Simulation summary

| compound | space group | case | method | mean NN distance [Å] | vertical distance between the film's topmost and bottommost nuclei [Å] | shortest nearest-neighbor distance [Å] |
|---|---|---|---|---|---|---|
| (100)-oriented dicobalt nitride surface | #58 | 10.6-Å-thick slab | PBEsol | 1.844 | 9.573 | 1.774 |